SrMg5O6 (C2/m) by r²SCAN → G-modulus 94 GPa, Young modulus 231 GPa
SrAs$_{2}$S$_{4}$ (P1) by r2SCAN+rVV10 → G-modulus 10 GPa, Young modulus 26 GPa
LiSm$_{2}$GaO (P4/mmm) by r2SCAN+rVV10 → G-modulus 59 GPa, Young modulus 142 GPa
GdPd$_{2}$O$_{4}$ (I4$_{1}$/a) by r²SCAN → G-modulus 61 GPa, Young modulus 163 GPa
ScFe$_{6}$Ga$_{6}$ (Immm) by r²SCAN → G-modulus 73 GPa, Young modulus 185 GPa
SrSnTeO6 (P312) by r²SCAN → G-modulus 48 GPa, Young modulus 124 GPa
La$_{3}$B$_{2}$N$_{4}$ (Immm) by r²SCAN → G-modulus 78.6 GPa, Young modulus 199 GPa
InGa$_{7}$Sb$_{8}$ (F$\bar{4}$3m) by r2SCAN+rVV10 → G-modulus 32 GPa, Young modulus 81 GPa
Sc$_{4}$AsSe$_{2}$ (Cmcm) by r²SCAN → G-modulus 36 GPa, Young modulus 96 GPa
Y$_{3}$Zn$_{4}$Si$_{4}$ (Immm) by r²SCAN → G-modulus 64 GPa, Young modulus 156 GPa
Sc5Bi4Se (C2/m) by r²SCAN → G-modulus 39 GPa, Young modulus 99 GPa
Cd$_{2}$Sn$_{2}$SbP$_{3}$ (C2) by r2SCAN+rVV10 → G-modulus 27 GPa, Young modulus 71 GPa